Simulation summary

Task: estimate the PBE0-D3(BJ)//ωB97X-D3(BJ) result for the gas-phase dissociative ionization e⁻ + WOCl4(PMe3) → WOCl4 + PMe3⁺ + 2 e⁻ (remark: not checked against measurements).
Answer: thermochemical threshold at 0 K 8.72 eV

Q: What does HSE06 give for the Σ83 (735)[11-2] symmetric tilt grain boundary in diamond-cubic Ge (remark: from thin grains and few k-points, so it can be tenths of an eV off; may depend on the cell's size)?
A: The computed band gap is 0.00 eV.